ZrHf2GeO8 (space group #6) was studied in SevenNet-l3i5 (machine-learned potential), where its enthalpy of formation equals -2.90 eV/atom.
Within PET-OMAD-S+D3(BJ) (machine-learned potential), LiKS (space group #194) is found to have an enthalpy of formation of -1.34 eV/atom.
Within PET-OMAD-S (machine-learned potential), Al4SbPS3 (space group #187) is found to have an enthalpy of formation of -0.38 eV/atom.
Within vdW-DF-cx, ordered BaI0.25Cl1.75 (space group #6) is found to have an enthalpy of formation of -2.87 eV/atom.
TaW5N6 (space group P-6m2) was studied in PET-OMat-S (machine-learned potential), where its enthalpy of formation equals -0.36 eV/atom.
ZrTiGe2 (space group Amm2) was studied in PET-MAD-S 1.6 (machine-learned potential), where its enthalpy of formation equals -0.53 eV/atom.
Within r2SCAN+rVV10, MoCrO6 (space group Pm) is found to have an enthalpy of formation of -1.83 eV/atom.
Within DFT (r2SCAN), RuVBa2O6 (space group #123) (remark: doubtful: it includes the strain energy of another functional's geometry) is found to have an enthalpy of formation of -2.50 eV/atom.
Within DFT (r2SCAN), ScAlO3 (space group I4/mcm) (remark: doubtful: it includes the strain energy of another functional's geometry) is found to have an enthalpy of formation of -3.44 eV/atom.
Within DFT-PBEsol, MgSrOS (space group #160) is found to have an enthalpy of formation of -2.08 eV/atom.
Within DFT (LDA), Ca2Cu3O4Cl2 (space group I4/mmm) is found to have an enthalpy of formation of -1.72 eV/atom.
Within rev-vdW-DF2, GeBiSbS4 (space group #160) is found to have an enthalpy of formation of -0.36 eV/atom.